Simulation summary

PdIn₇V₇O₃₂S in P1 / r²SCANh / density: 4.70 g/cm^3 / formation energy ΔEcp relative to the most competing phases: 19 meV per atom
Mn₈LaSr₇Se₈O₄₈ in P1 / r²SCAN+U / density: 4.75 g/cm^3 / formation energy ΔEcp relative to the most competing phases: 88 meV per atom
Ni₁₆Nb₆Ge₃As₄ in R-3m, (10-14) slab, treated as non-magnetic / r2SCAN / surface energy: 1.9 J/m²
Sc₂Cu₄Dy₂K₂S₉ in C2/m, (100) slab / r2SCAN / surface energy: 0.6 J/m²
RbSiTe2 in Fmm2 / the study of doping limits (r²SCAN, against HSE06's band edges) / p-type pinning energy relative to the VBM: 0.58 eV / n-type doping limit below the CBM: 0.79 eV / lower of the n-type and p-type doping limits: 0.58 eV
AlRh₂B₂ in Cmmm, neutral aluminum vacancy (VAl) / r2SCAN / total magnetic moment change ΔM upon vacancy formation: 0.00 Bohr magnetons
Y₂SrTe₄ in Pnma / HSE06 / calculated Eg: 1.4 eV
Y2Ni4Ga3 in Cmce, (011) surface, no spin / r2SCAN / work function Φ: 3.7 eV
ZnGa2SnAs4 in I-42m / r2SCAN / bulk modulus: 67 GPa
YNi7O12 in Im-3, (110) surface / r2SCAN / r2SCAN E_ads(H₂, molecular): -0.19 eV
NbS₂ (niobium disulfide) in P-62c / r²SCAN+rVV10 (remark: the magnetic order is undecided) / net spin moment: 0.3 μB/atom
IrMgO₄ in P2₁/c / r2SCAN / maximum local magnetic moment: 0.76 Bohr magnetons / μ0M: 0.00 T / absolute spin polarisation at the Fermi level: 0.00 % / energy of the lowest non-ferromagnetic order relative to the ferromagnetic state: -73 meV per magnetic atom